Q: What does r²SCAN give for AgSc(CO3)2 (C2/c)?
A: The elastic stiffness constant C46 is -4.2 GPa.

Task: estimate the r²SCAN result for CsCl-type LuHg (Pm-3m).
Answer: elastic stiffness constant C11 109 GPa, elastic stiffness constant C12 67.8 GPa and elastic stiffness constant C44 46.9 GPa